formula & space group & case & functional & remark & result \\
\hline
VWTa$_2$Te$_8$ & P3m1, No. 156 & (0001)-plane biaxial strain: -0.8% & rev-vdW-DF2 & doubtful & net magnetic moment 0.07 μB/atom \\
HfPtGe & Pnma & - & GGA-PBEsol & - & bulk modulus 195 GPa \\
RhLi$_4$O$_4$ & I4/m, No. 87 & - & HSE & doubtful & mean electron effective mass 3.59 m_e \\
SnSe & P6$_3$/mmc, No. 194 & at the lattice parameters of SnS & HSE12s & - & density of states within about 0.2 eV of the Fermi level 0.181 states/eV per atom; mean Fermi velocity 8.079 10⁵ m/s \\
CoAu6Al & P4/mmm & - & EAM (force field) & not the ground state & volume 16.2 Å³/atom \\
ScOCl & Pmmn, No. 59 & - & LDA (VWN) & doubtful & mean electron effective mass 1.71 m_e \\
Zn$_6$Cu$_4$PtPd & I4/mmm, No. 139 & - & HSE & - & formation energy -0.31 eV/atom \\
B$_5$PAs$_3$Sb & R3m, No. 160 & (0001)-plane biaxial strain: +1% & GGA-PBEsol & - & hole mass (harmonic mean over directions) 0.284 m_e; energy relative to the unstrained cell 2.925 meV/atom; mean in-plane stress, positive in tension 3.337 GPa \\
Ga$_5$CoLu & P4/mmm, No. 123 & - & OFR2 & - & density of states within about 0.2 eV of the Fermi level 0.274 states/eV per atom \\
PbCuF$_6$ & P$\bar{3}$1c, No. 163 & - & r²SCAN & - & formation energy -1.97 eV/atom \\
SnMgO$_3$ & P4mm, No. 99 & at the lattice parameters of MgTiO$_3$ & r²SCAN+D3(BJ) & - & mean electron effective mass 0.28 m_e \\
C$_5$H$_4$N$_2$O$_3$Se$_2$ & P$\bar{1}$, No. 2 & external pressure of 1.5 GPa & HSE06+D3 & - & calculated band gap 2.94 eV \\
AgScSe2 & P3m1 & - & PET-MAD-S 1.6 (machine-learned potential) & - & lowest optical phonon at the zone centre (negative if imaginary) 49.24 cm⁻¹ \\
GaPtCr & P3m1, No. 156 & - & GGA-PBEsol & doubtful & net magnetic moment 0.22 μB/atom \\
Ga$_3$Co$_4$W & P4/mmm, No. 123 & - & GGA-PBEsol & - & formation energy -0.25 eV/atom \\
MoRh2Pt & Pmm2 & +0.75% uniaxial strain along [010] & vdW-DF-C09 & - & density of states within about 0.2 eV of the Fermi level 1.064 states/eV per atom; mean Fermi velocity 3.531 10⁵ m/s; energy relative to the unstrained cell 1.073 meV/atom; uniaxial stress, positive in tension 2.984 GPa \\
HfZr2Ag & P4/mmm & -2% biaxial strain in the (110) plane & r²SCAN & - & lattice constant a 3.190 Å; lattice constant c 8.251 Å; density 9.280 g/cm³; mean distance to the nearest neighbour 2.996 Å; shortest distance from Ag to its first shell of neighbours 2.971 Å; longest distance from Ag to its first shell of neighbours 3.190 Å \\
Ta$_4$HfC$_4$P & I4/mmm, No. 139 & - & MACE-MPA-0 (machine-learned potential) & - & volume 12.2 Å³/atom \\
Al$_8$Ge & I4/mmm, No. 139 & - & r²SCAN & - & calculated band gap 0.00 eV \\
chalcopyrite MgSiAs2 & I-42d & -4.5% biaxial strain in the (100) plane & HLE17 & - & onset of strong absorption (10 per μm) 2.614 eV; reflectance at 589 nm 28.88 %; refractive index at 589 nm 3.323; extinction coefficient at 589 nm 0.022; refractive index at 193 nm 1.766; extinction coefficient at 193 nm 2.359 \\
Ag$_3$ScAs$_2$O$_8$ & C2/m, No. 12 & (100)-plane biaxial strain: +1.6% & MS2 & - & calculated band gap 1.10 eV \\
Pt$_3$Fe$_5$ & C2/m, No. 12 & - & PBEsol+DMFT & - & largest lasting moment of a d shell in the paramagnet 2.399 μB; largest instantaneous moment of a d shell 2.713 μB \\
GeSi4C2 & R3m & +1.5% biaxial strain in the (0001) plane & r²SCAN+D3(BJ)-ATM & - & density of states within about 0.4 eV of the Fermi level 0.141 states/eV per atom \\
SnCuNi$_2$ & Fm$\bar{3}$m, No. 225 & +1% uniaxial deformation along [110] & SOGGA11 & - & density of states within about 0.2 eV of the Fermi level 0.650 states/eV per atom; mean Fermi velocity 5.296 10⁵ m/s; energy relative to the unstrained cell 0.103 meV/atom; uniaxial stress, positive in tension 0.043 GPa \\
ordered SnSe$_{0.5}$Te$_{0.5}$ & Cm, No. 8 & -0.5% uniaxial deformation along [100] & rev-vdW-DF2 & - & hole mass (harmonic mean over directions) 0.124 m_e; energy relative to the unstrained cell 0.138 meV/atom; uniaxial stress, positive in tension -0.269 GPa \\
Ni$_4$Pt$_3$PdCo$_6$ & P1, No. 1 & - & r²SCAN & - & density of states within about 0.4 eV of the Fermi level 0.887 states/eV per atom; spin polarisation near the Fermi level -70.14 %; largest spin moment on one atom 2.082 μB \\
Ca$_2$KCsP$_2$ & P4mm, No. 99 & - & PET-OMat-S (machine-learned potential) & - & volume 33.7 Å³/atom \\
MgCs$_2$Si & Cmcm, No. 63 & - & GGA-PBEsol & - & transverse speed of sound in a polycrystal 1.325 km/s; elastic Debye temperature 128.8 K \\
ordered In$_{0.25}$Al$_{0.75}$P & P3m1, No. 156 & - & SOGGA & doubtful: it includes the strain energy of another functional's geometry & formation energy -0.38 eV/atom \\
NiCl$_2$ & P2$_1$/c, No. 14 & - & optPBE-vdW & - & shear modulus (Hill average) 9.83 GPa; Young's modulus (Hill average) 25.74 GPa; Poisson's ratio (Hill average) 0.309 \\
W$_2$NiCoP$_4$ & P$\bar{3}$m1, No. 164 & external pressure of 1.5 GPa & LDA (VWN) & - & density of states within about 0.2 eV of the Fermi level 0.325 states/eV per atom \\
C2N2O6S2 & C2/c & at 6 GPa & HISS & - & calculated band gap 5.96 eV \\